We ran r2SCAN on Rh3Co4Ti in Pmm2 (remark: doubtful) and found that its net magnetization is 0.88 μ_B/atom.

When IrCo in I4_1/amd is calculated with HSE06, the net magnetization is 0.94 μ_B/atom.

When a (110)-oriented Fe3CoPt4 surface in P4/mmm (thickness t = 3.8 Å) is calculated with r2SCAN, the net magnetization is 1.76 μ_B/atom.

We ran r2SCAN on Nd2Fe2O3Se2 in I4/mmm (remark: doubtful: the cell isn't fully relaxed) and found that its net magnetization is 1.56 μ_B/atom.

When a (100) film of CoPt2Ni4 (about 8 Å thick (on the ordered crystal's own axes), with Pd for the outermost Pt) is calculated with PBEsol, the net magnetization is 0.77 μ_B/atom.

We ran r2SCAN on the (110) surface of Fe2PtPdNi2 in P4/mmm (11.1 Å film) and found that its net magnetization is 1.41 μ_B/atom.

We ran HSE06 on a (10-10)-cut slab of Mn2AlO6 (~8 Å thick, indexed on the ordered crystal's axes, outermost Mn replaced by Cr) (remark: doubtful) and found that its net magnetization is 0.22 μ_B/atom.

When a (10-10)-oriented Fe2CoNi3 surface in P-3m1 (thickness t = 4.3 Å) is calculated with HSE06 (remark: doubtful: the cells may be in different spin or electronic states, so their differences needn't come from the stated change), the net magnetization is 1.81 μ_B/atom.

When a (100)-oriented RhCo2 surface in P4/nmm (thickness t = 5.2 Å) is calculated with r2SCAN, the net magnetization is 1.60 μ_B/atom.

When MnCo2Se6 in C2/m is calculated with rVV10, the net magnetization is 0.31 μ_B/atom.

When UHg2 in P6/mmm is calculated with TASK, the net magnetization is 1.19 μ_B/atom.

We ran SCAN+rVV10 on the (10-10) face of MnSe (manganese selenide) in P6_3mc (thickness t = 14.3 Å) (remark: not the ground state) and found that its net magnetization is 2.50 μ_B/atom.

We ran HSE06 on a (100)-oriented CrRh2Co surface in I4/mmm (thickness t = 5.6 Å) and found that its net magnetization is 1.66 μ_B/atom.

When a (11-20)-oriented MnRh3Ga2 surface in P-3m1 (thickness t = 4.2 Å) is calculated with HSEsol, the net magnetization is 0.85 μ_B/atom.

We ran TASK on hcp Ni in P63/mmc and found that its net magnetization is 0.69 μ_B/atom. When Ni (fcc, Fm-3m) is measured, the saturation moment per atom is 0.61 μB.

When a (001)-oriented Hf2Co4Ga3 surface in C2/m (thickness t = 7.8 Å) is calculated with PBEsol, the net magnetization is 0.00 μ_B/atom.